Calculated properties

* Zn0.6875Cd0.3125Se/GaAs0.0625P0.625Sb0.3125 on Ge(110): HSE06 + SOC (remark: this method failed a lab check: barrier for electrons) electron barrier from Zn₀.₆₈₇₅Cd₀.₃₁₂₅Se into GaAs₀.₀₆₂₅P₀.₆₂₅Sb₀.₃₁₂₅ 0.523 eV